* yttrium zinc phosphide (YZn₃P₃) (R3m, No. 160): HSE06 calculated least direct gap 2.02 eV
* NbCsO₂F₂ (Amm2, No. 38): r²SCAN formation energy -3.11 eV/atom